{"formula": "chlorinated monoclinic HfO2(-111), with 9.2 Cl per nm²", "case": "ligand transfer Cl* + Ga(CH3)3 → CH3* + GaCl(CH3)2, which hands CH3 to a top Hf atom (originally bonded to 4 O and 3 Cl), 1.31 nm² cell", "xc": "r2SCAN+rVV10", "remark": "a far lower form of the product probably exists; includes the strain of a crowded layer", "length of the new C-Hf bond in the product [Å]": 2.39}
{"formula": "cubic molybdenum", "sg": "Im3̄m", "case": "Ti randomly substituted for Mo, 6.0 defects per 100 lattice sites", "xc": "GGA-PBEsol", "shortest distance from Ti to the nearest Ti [Å]": 2.74, "shortest distance from Ti to the nearest Mo [Å]": 2.68, "shortest distance from Mo to the nearest Mo [Å]": 2.67}
{"formula": "Ga7AlAs8", "sg": "F-43m", "case": "Co on Al's site, an ordered alloy", "xc": "r²SCAN", "Bader charge of the Co atom (defect charge 0) [e]": 0.49, "Bader charge of the Co atom (defect charge -1) [e]": 0.53}
{"formula": "C-doped monoclinic Hf₀.₅Zr₀.₅O₂ (P21/c) with C on 3.12% of anion sites and charge-compensating vacancies on 3.12% of O sites", "case": "zero external stress, random alloy modelled by one Hf₁₆Zr₁₆C₂O₆₀ SQS", "xc": "r2SCAN+rVV10", "mean Born effective charge of Hf [e]": 5.17, "mean Born effective charge of Zr [e]": 5.11, "mean Born effective charge of O [e]": -2.62, "mean Born effective charge of C [e]": -3.47}
{"formula": "β-Si₃N₄(0001) with 6.0 × 10¹⁴ OH/cm² and 6.0 × 10¹⁴ NH/cm²", "case": "etch step (*N)2(*NH)SiF + HCl(g) → (*N)2SiClF···*NH2 (HCl adding across the Si-N back bond (to *NH)), 1.50 nm² surface cell", "xc": "HSE06-D3(BJ)//r2SCAN+rVV10", "remark": "not checked against measurements; the surface is metastable, as it has a lower form", "adsorption energy before reaction (negative if bound) [eV]": -0.36}
{"formula": "a-InGaO (In:Ga = 1:2)", "case": "In atom (bonded to 6 O at 2.10 to 2.38 Å), defect-free, melt-quenched sample 8", "xc": "r2SCAN with semicore states", "remark": "such values missed their lab check, which had only other elements; a learned potential made the glass", "quadrupole coupling C_Q of ¹¹⁵In [MHz]": 304}
{"formula": "amorphous Ga-Zn oxide (Ga:Zn = 5:1)", "case": "O atom (neighbours Ga at 1.85 Å (which has 5 O), Ga at 1.86 Å (5 O), Zn at 1.99 Å (4 O)), defect-free, quenched sample 1, 1 eV broadening, energy scale calibrated to ZnO's measured peak", "xc": "LAK with a full core hole on r2SCAN geometries", "remark": "such values missed their lab check; a learned potential made the glass", "onset of the O K-edge absorption (where the cross-section reaches 0.25 Mb) [eV]": 532.46, "centroid of the O K-edge absorption (over 528 to 548 eV) [eV]": 538.99, "peak energy of the O K-edge absorption (1st of 4 peaks) [eV]": 535.0, "peak energy of the O K-edge absorption (2nd of 4 peaks) [eV]": 537.8, "peak energy of the O K-edge absorption (3rd of 4 peaks) [eV]": 539.3, "peak energy of the O K-edge absorption (4th of 4 peaks) [eV]": 544.2}
{"formula": "α-quartz SiO₂(0001) (9.7 geminal silanols per nm²) with 9.7 OH per nm² replaced by F", "case": "one impact of a neutral 50 eV Ar atom, normal incidence at 0 K, aimed 0.1 Å off the highest Si, the path missing an F 1.3 Å above the top by 0.91 Å and a top-level Si by 0.10 Å, z measured downward from the host's highest atom, negative above it", "xc": "r2SCAN molecular dynamics", "remark": "one trajectory, not a mean", "kinetic energy of the slab (at 25.9 fs) [eV]": 24.22, "kinetic energy of the slab (at 38 fs) [eV]": 25.67, "kinetic energy of the slab (at 66.5 fs) [eV]": 16.39, "kinetic energy of the slab (at 137.9 fs) [eV]": 17.19, "kinetic energy of the slab (at 200.6 fs) [eV]": 14.95, "kinetic energy of the slab (at 264.7 fs) [eV]": 13.57}